band alignment in G0W0 (on r2SCAN's bands) gives the (110) barium tritelluride surface in P-421m a G0W0 ionization potential of 4.09 eV and an electron affinity from one-shot GW of 2.44 eV.